Sc$_2$PCl$_2$I, $\mathrm{Se_{I}}$ in a sheet, substitution level 1/4
functional: RPBE
remark: doubtful
WF: 4.9 eV

IrPtGeSi [Pmn21], (100) surface, 7.2 Å film
functional: PBEsol
WF: 4.9 eV

In6Al, (100) film, about 12 Å thick, with Mg for the outermost In
functional: PBE
WF: 3.7 eV

hexagonal close-packed Rh, (0001) face, 6.6 Å thick film
functional: revPBE
WF: 4.9 eV
experimental value: Rh (fcc, Fm-3m): work function 4.98 eV (298 K)

SrAuSi3 [I4mm], (100) surface, 4.4 Å film
functional: r²SCAN
WF: 4.1 eV

CdO, slab cut parallel to the (110) plane, around 14 angstroms thick, outermost cadmium swapped out for nickel
functional: LDA
WF: 5.4 eV

PdNi [R-3m], (11-20) surface, 4.0 Å film
functional: PBE
WF: 4.7 eV

In2Te3 [R-3m], sheet, 1 layer
functional: PBEsol+D3(BJ)
WF: 5.3 eV

ordered PtSn$_{0.5}$Si$_{0.5}$ [Pmn2$_1$], (100) face, 3.6 Å thick film
functional: r²SCAN
WF: 4.4 eV

MnP-type PdSi [Pnma], (001) face, 9.1 Å thick film
functional: PBE
WF: 4.6 eV

orthorhombic As, atomically thin sheet, 2L
functional: PBE+D3(BJ)
WF: 4.1 eV
experimental value: As (R-3m): work function 3.75 eV (flagged relatively uncertain, photoemission)

AlNbO4 [Cmmm], (100) surface, 9.5 Å film
functional: PBE
WF: 6.6 eV

4H-Ag [P6$_3$/mmc], (0001) face, 7.0 Å thick film
functional: PBE+D2
WF: 4.6 eV
experimental value: Ag (Fm-3m): work function 4.26 eV (flagged relatively uncertain, photoemission)

Li$_4$NiPdAs$_4$ [C2/m], (100) face, 6.3 Å thick film
functional: PW91
WF: 3.3 eV

TiGeSi [C2/c], (001) face, 8.6 Å thick film
functional: PBEsol
WF: 3.9 eV

MoFe [Cmme], (010) face, 8.3 Å thick film
functional: PBE
WF: 4.5 eV

half-Heusler TaFeSb, (110) face, 10.5 Å thick film
functional: WC
remark: doubtful
WF: 4.0 eV

1T-Nb$_2$CS$_2$, atomically thin sheet, 2L
functional: PBE+rVV10L
WF: 5.5 eV

full-Heusler TiCo$_2$Sn, (110) face, 6.5 Å thick film
functional: LDA
WF: 4.6 eV

CuBiOTe [P4/nmm], (100) face, 6.0 Å thick film
functional: PBE+D3
WF: 3.7 eV

TiTaAl2 [Pmmm], (110) surface, 6.9 Å film
functional: PBEsol
WF: 4.5 eV

NbW$_2$Mo$_3$ [C2/m], (100) face, 19.0 Å thick film
functional: PBEsol
WF: 4.2 eV

MnP-type NiSi [Pnma], (001) face, 5.5 Å thick film
functional: PBE
WF: 4.2 eV
experimental value: NiSi (Pnma): work function 4.84 eV (approximate value)

InS [Pnnm], (010) face, 21.4 Å thick film
functional: PBEsol+D3
WF: 4.5 eV

AlCu3, (111) film, about 8 Å thick, with Sb for the outermost Al
functional: optB88-vdW
remark: doubtful
WF: 4.7 eV

AuCuAl$_4$ [Cmme], (110) face, 11.0 Å thick film
functional: LDA
WF: 4.6 eV

NaAgCo2O4 [C2/m], (010) surface, 7.2 Å film
functional: PBE
WF: 3.7 eV

CoRhAl [P3m1], (11$\bar{2}$0) face, 4.0 Å thick film
functional: PBEsol
WF: 4.3 eV

TaW [Cmmm], (100) face, 11.3 Å thick film
functional: PBE
WF: 4.0 eV

AuAg, slab cut parallel to the (11$\bar{2}$0) plane, around 7 angstroms thick, outermost silver swapped out for platinum
functional: rSCAN
remark: doubtful
WF: 5.2 eV

TiSnS$_2$Se$_2$ [Cm], atomically thin sheet, 2L
functional: LDA
remark: doubtful
WF: 6.0 eV

ZnSiPAs [R3m], (11$\bar{2}$0) face, 9.7 Å thick film
functional: PBEsol
WF: 4.9 eV